Simulation summary

* NdMnGeH (001) surface in P4/nmm, terminated by a half layer of H over Nd: r2SCAN meta-GGA mean in-plane tensile surface stress 1.2 N/m
* GaSb (gallium antimonide), complex of a Ga vacancy defect and Zn on the Ga site: HSE06 hybrid DFT (remark: the host may rearrange around Zn_Ga–v_Ga(0)) pairing energy (energy cost of separating the pair) for E_F at the VBM 0.33 eV, pairing energy (energy cost of separating the pair) for neutral pair from neutral constituents 0.33 eV
* KNa2FeO3 (001) surface in Pnma, terminated by 2 Na over O, from the bulk band edges: r2SCAN+U ionisation energy 3.6 eV
* ordered GaAs0.25P0.75 (100) surface in P-43m, terminated by a half layer of AsP over 2 Ga, from the bulk band edges: r2SCAN meta-GGA electron affinity 3.9 eV
* ZrSnS3 in Pnma, Sn vacancy defect: r2SCAN+rVV10 with HSE06 band edges (remark: further charges may be stable) transition level ε(2+/0) measured from the VBM 0.20 eV, transition level ε(2+/0) measured down from the CBM 1.33 eV, transition level ε(0/2-) measured from the VBM 0.48 eV, transition level ε(0/2-) measured down from the CBM 1.05 eV
* C26H30Cu2N4O10 in P-1: r2SCAN+rVV10 center-to-center distance between adjacent layers in the bulk 5.36 Å, distance of closest approach between atoms of different layers 1.87 Å
* ordered In0.25Ga1.75O3 in P-1, Si on the Ga site, Wyckoff site 2i, x = 0.42, y = 0.41, z = 0.79: r2SCAN with HSE06 band edges transition level ε(+/0) measured from the VBM 3.90 eV, transition level ε(+/0) measured down from the CBM 0.03 eV
* Na2BeSiO4 in P2_1/c, Be on the Si site, growth conditions giving the lowest defect formation energy: r2SCAN with HSE06 band edges (remark: further charges may be stable) E_f(q = 0, E_F = E_VBM) 3.14 eV, E_f(q = -1, E_F = E_VBM) 5.11 eV, E_f(q = -2, E_F = E_VBM) 8.41 eV